Q: What does SevenNet-0+D3(BJ) (machine-learned potential) give for GaAlN2 [P3m1] (P3m1 order with 12% unlike pairs)?
A: The energy per atom referenced to the P3m1-ordered phase with 25% unlike pairs is 5.816 meV/atom.

Q: What does SCAN give for ordered PtS0.75Se1.25 [P3m1, No. 156] (12% unlike-species pairs, P3m1 ordering) (remark: doubtful: it includes the strain energy of another functional's geometry)?
A: The energy per atom referenced to the P3m1-ordered phase with 25% unlike pairs is -0.449 meV/atom.

Q: What does hybrid DFT (HSE06) give for ordered Sn0.5Si0.5C [P6_3mc, No. 186] (50% unlike-species pairs, P3m1 ordering) (remark: doubtful: it includes the strain energy of another functional's geometry)?
A: The energy per atom referenced to the P3m1-ordered phase with 25% unlike pairs is -10.76 meV/atom.

Q: What does PET-MAD-S 1.6+D3(BJ) (machine-learned potential) give for ordered GaTe0.5Se0.25S0.25 [P3m1, No. 156] (12% unlike-species pairs, P3m1 ordering)?
A: The energy per atom referenced to the P3m1-ordered phase with 25% unlike pairs is -0.391 meV/atom.

Q: What does Stillinger-Weber (force field) give for HgZnSe2 [P3m1] (P3m1 order with 12% unlike pairs)?
A: The energy per atom referenced to the P3m1-ordered phase with 25% unlike pairs is -0.006 meV/atom.

Task: estimate the DFT (r2SCAN) result for TiSiC2 [P3m1, No. 156] (12% unlike-species pairs, P3m1 ordering) (remark: doubtful: it includes the strain energy of another functional's geometry).
Answer: energy per atom referenced to the P3m1-ordered phase with 25% unlike pairs -18.29 meV/atom

Task: estimate the AM05 result for ordered Ge0.5Si0.5C [P3m1, No. 156] (38% unlike-species pairs, P3m1 ordering) (remark: doubtful: it includes the strain energy of another functional's geometry).
Answer: energy per atom referenced to the P3m1-ordered phase with 25% unlike pairs -3.451 meV/atom

Q: What does PBEsol+D3(BJ) give for Ga4TeSe2S [P3m1] (P3m1 order with 0% unlike pairs)?
A: The energy per atom referenced to the P3m1-ordered phase with 25% unlike pairs is -0.131 meV/atom.

Task: estimate the DFT (LDA) result for ordered In0.5Ga0.5N [P3m1, No. 156] (12% unlike-species pairs, P3m1 ordering).
Answer: energy per atom referenced to the P3m1-ordered phase with 25% unlike pairs 0.254 meV/atom

Task: estimate the SevenNet-0 (machine-learned potential) result for CdZnS2 [P3m1] (P3m1 order with 12% unlike pairs).
Answer: energy per atom referenced to the P3m1-ordered phase with 25% unlike pairs -0.325 meV/atom

Task: estimate the RPBE result for TaSiC2 [P3m1] (P3m1 order with 12% unlike pairs) (remark: doubtful: it includes the strain energy of another functional's geometry).
Answer: energy per atom referenced to the P3m1-ordered phase with 25% unlike pairs -44.56 meV/atom

Q: What does DFT (LDA) give for ordered InTe0.5Se0.25S0.25 [P3m1, No. 156] (12% unlike-species pairs, P3m1 ordering) (remark: doubtful: it includes the strain energy of another functional's geometry)?
A: The energy per atom referenced to the P3m1-ordered phase with 25% unlike pairs is -0.392 meV/atom.

Task: estimate the DFT (LDA) result for MgCuO2 [P3m1] (P3m1 order with 38% unlike pairs) (remark: doubtful).
Answer: energy per atom referenced to the P3m1-ordered phase with 25% unlike pairs -74.25 meV/atom

Q: What does DFT (PBE) give for ordered Mg0.5Zn0.5O [P3m1, No. 156] (38% unlike-species pairs, P3m1 ordering) (remark: doubtful: it includes the strain energy of another functional's geometry)?
A: The energy per atom referenced to the P3m1-ordered phase with 25% unlike pairs is -2.576 meV/atom.

Q: What does PBE+D3(BJ) give for HfSSe [P-3m1, No. 164] (38% unlike-species pairs, P-3m1 ordering)?
A: The energy per atom referenced to the P3m1-ordered phase with 25% unlike pairs is -2.688 meV/atom.

Q: What does DFT (PBE) give for ordered CdS0.5Te0.5 [P3m1, No. 156] (38% unlike-species pairs, P3m1 ordering) (remark: doubtful: it includes the strain energy of another functional's geometry)?
A: The energy per atom referenced to the P3m1-ordered phase with 25% unlike pairs is 2.155 meV/atom.

Q: What does DFT (PBE) give for Mg3MnZn2O6 [P3m1] (P3m1 order with 0% unlike pairs) (remark: doubtful: it includes the strain energy of another functional's geometry)?
A: The energy per atom referenced to the P3m1-ordered phase with 25% unlike pairs is -0.568 meV/atom.

Q: What does MACE-MPA-0 (machine-learned potential) give for PtSSe [P-3m1] (P-3m1 order with 12% unlike pairs) (remark: doubtful: it includes the strain energy of another functional's geometry)?
A: The energy per atom referenced to the P3m1-ordered phase with 25% unlike pairs is 6.747 meV/atom.

Q: What does PET-OMAD-S (machine-learned potential) give for NbSiC2 [P6_3mc, No. 186] (50% unlike-species pairs, P3m1 ordering)?
A: The energy per atom referenced to the P3m1-ordered phase with 25% unlike pairs is 74.93 meV/atom.